Computed values

Compound & Space group & System & measured & Functional & Remark & Result \\
\hline
(100) ordered Sr$_{0.5}$Ca$_{0.5}$Te$_2$ surface & P4/nbm, No. 125 & thickness t = 10.3 Å & - & PBEsol & - & ionization potential (IP) 4.80 eV \\
(11$\bar{2}$0) NiAuSnSb surface & P3m1, No. 156 & thickness t = 6.2 Å & - & HSE06 & - & work function 4.64 eV \\
Au (gold) & R$\bar{3}$m, No. 166 & (0001) surface, thickness t = 21.4 Å & Au (Fm-3m): mean surface energy = 1.41 J/m² (near melting point) & EAM (force field) & - & surface energy σ 0.78 J m-2 \\
YSc2Hf3Ir6 & Immm & - & - & HSE12s & - & calculated E$_g$ 0.00 eV \\
A15 Mo$_3$Sn & - & $\mathrm{Pt_{Mo}}$ center, substitution level 1/24 & - & MACE-MPA-0 (machine-learned potential) & - & substitution energy 0.57 eV \\
Ta$_3$Mn & P4/mmm, No. 123 & - & - & r²SCAN & - & unit cell dimension a 3.125 Å; lattice parameter c 6.617 Å \\
Zr$_6$SnBi$_2$ & P$\bar{6}$2m, No. 189 & - & - & SOGGA & - & density of states within about 0.2 eV of the Fermi energy 0.453 states/eV per atom \\
Nb3In & P4/mmm & Sn substituting for In, 1 in 8 & - & PBEsol & - & substitution energy -0.41 eV \\
KVSe2 & P63/mmc & - & - & MACE-MPA-0+D3(BJ) (machine-learned potential) & - & V/N 21.9 Å^3/atom \\
PdNiAuIn$_2$ & P3m1, No. 156 & - & - & HSE06 & doubtful: it includes the strain energy of another functional's geometry & ΔE$_f$ -0.37 eV per atom \\
BaSiF$_6$ (barium fluorosilicate) & R$\bar{3}$m, No. 166 & (11$\bar{2}$0) surface, thickness t = 3.6 Å & - & PBEsol & - & calculated E$_g$ 6.62 eV \\
AcHO2 & P21 & (100) surface, 12.7 Å film & - & r²SCAN & - & calculated min. direct gap 3.833 eV \\
Hf$_6$Zr$_2$CN$_7$ & Pmmm, No. 47 & $\mathrm{B_{N}}$ center (site 5 of 5), substitution level 1/14 & - & PBEsol & - & substitution energy 2.18 eV \\
(110) Rh$_4$CoAl$_5$ surface & P4/mmm, No. 123 & thickness t = 8.3 Å & - & HISS & doubtful: it includes the strain energy of another functional's geometry & surface energy σ 2.20 J m-2 \\
FeTeSe & P2/m, No. 10 & - & - & PBEsol & - & density of states within about 0.4 eV of the Fermi energy 0.429 states/eV per atom \\
(100) Mn$_3$Co$_4$Ga surface & I4/mmm, No. 139 & thickness t = 9.9 Å & - & r2SCAN+rVV10 & - & work function 4.60 eV \\